DFT results

Within PBEsol, the band of the Si-O stretch of OH bonded to Hf and Si (one mode per cell) at the reacting site after the step O-HfCl2(OH)* + H2O → O-HfCl(OH)2* + HCl (earlier: HfCl4 binds at O-H and loses Cl as HCl, then H2O replaces the grafted group's Cl with OH, releasing HCl) on hydroxylated α-cristobalite SiO2(101) (single silanols, 4.9 OH/nm²) (supercell cross-section 1.6 nm²) (remark: the product may have lower forms) is found to have a ⟨d⟩ of the stretching bonds of 1.680 Å.